With r2SCAN, we obtain for ordered Cd0.25Zn0.75Se (space group Amm2) a Fröhlich polaron binding energy E_p (hole) of 24 meV and a Fröhlich polaron binding energy E_p (electron) of 11 meV.

With r2SCAN, we obtain for orthorhombic calcium titanate (space group Pnma) a Fröhlich polaron binding energy E_p (hole) of 392 meV and a Fröhlich polaron binding energy E_p (electron) of 191 meV.

Calculations on 2H-tungsten disulfide (space group P6_3/mmc) with r2SCAN yield a Fröhlich polaron binding energy E_p (hole) of 0.1 meV and a Fröhlich polaron binding energy E_p (electron) of 0.1 meV.

Calculations on Ba3SbP (space group P2_1/c) with r2SCAN yield a Fröhlich polaron binding energy E_p (hole) of 70 meV and a Fröhlich polaron binding energy E_p (electron) of 37 meV.

Calculations on 3R-molybdenum ditelluride with r2SCAN yield a Fröhlich polaron binding energy E_p (hole) of 3 meV and a Fröhlich polaron binding energy E_p (electron) of 2 meV.

Calculations on Nb2Se9 (space group P-1) with r2SCAN yield a Fröhlich polaron binding energy E_p (hole) of 26 meV and a Fröhlich polaron binding energy E_p (electron) of 15 meV.

With r2SCAN, we obtain for magnesium silicide (space group Fm-3m) a Fröhlich polaron binding energy E_p (hole) of 15 meV and a Fröhlich polaron binding energy E_p (electron) of 11 meV.

With r2SCAN, we obtain for ordered Zr0.5Ti0.5O2 (space group P2/c) a Fröhlich polaron binding energy E_p (hole) of 232 meV and a Fröhlich polaron binding energy E_p (electron) of 260 meV.

Calculations on LaSnSbO6 (space group P312) with r2SCAN yield a Fröhlich polaron binding energy E_p (hole) of 391 meV and a Fröhlich polaron binding energy E_p (electron) of 124 meV.

With r2SCAN, we obtain for Rb4AuICl2 (space group P2/m) a Fröhlich polaron binding energy E_p (hole) of 141 meV and a Fröhlich polaron binding energy E_p (electron) of 69 meV.

With r2SCAN, we obtain for ordered Hg0.25Zn0.75Se (space group Pmn2_1) a Fröhlich polaron binding energy E_p (hole) of 22 meV and a Fröhlich polaron binding energy E_p (electron) of 9 meV.

Calculations on AuInSe2 (space group P-42_1m) with r2SCAN yield a Fröhlich polaron binding energy E_p (hole) of 25 meV and a Fröhlich polaron binding energy E_p (electron) of 16 meV.

Calculations on kesterite Ag2ZnSnTe4 with r2SCAN yield a Fröhlich polaron binding energy E_p (hole) of 4 meV and a Fröhlich polaron binding energy E_p (electron) of 2 meV.

With r2SCAN, we obtain for TmAcW2N6 (space group C2/c) a Fröhlich polaron binding energy E_p (hole) of 91 meV and a Fröhlich polaron binding energy E_p (electron) of 107 meV.

With r2SCAN, we obtain for BaNiO2 (space group Cmcm) a Fröhlich polaron binding energy E_p (hole) of 150 meV and a Fröhlich polaron binding energy E_p (electron) of 122 meV.

Calculations on rhombohedral YOF (space group R-3m) with r2SCAN yield a Fröhlich polaron binding energy E_p (hole) of 435 meV and a Fröhlich polaron binding energy E_p (electron) of 299 meV.

Calculations on AgMg2InTe4 (space group I-42m) with r2SCAN yield a Fröhlich polaron binding energy E_p (hole) of 21 meV and a Fröhlich polaron binding energy E_p (electron) of 9 meV.

With r2SCAN, we obtain for KMgBr2Cl (space group P21/m) a Fröhlich polaron binding energy E_p (hole) of 268 meV and a Fröhlich polaron binding energy E_p (electron) of 78 meV.

With r2SCAN, we obtain for HfS3 (space group P21/m) a Fröhlich polaron binding energy E_p (hole) of 25 meV and a Fröhlich polaron binding energy E_p (electron) of 26 meV.

Calculations on ordered In0.75Al0.25Sb (space group I-42m) with r2SCAN yield a Fröhlich polaron binding energy E_p (hole) of 3 meV and a Fröhlich polaron binding energy E_p (electron) of 1 meV.

With r2SCAN, we obtain for fischesserite (Ag3AuSe2) a Fröhlich polaron binding energy E_p (hole) of 13 meV and a Fröhlich polaron binding energy E_p (electron) of 6 meV.

Calculations on monoclinic zinc diarsenide with r2SCAN yield a Fröhlich polaron binding energy E_p (hole) of 4 meV and a Fröhlich polaron binding energy E_p (electron) of 2 meV.

With r2SCAN, we obtain for ordered GeTe0.75Se0.25 (space group R3m) a Fröhlich polaron binding energy E_p (hole) of 2 meV and a Fröhlich polaron binding energy E_p (electron) of 5 meV.

With r2SCAN, we obtain for indium sulfide (space group Cc) a Fröhlich polaron binding energy E_p (hole) of 51 meV and a Fröhlich polaron binding energy E_p (electron) of 23 meV.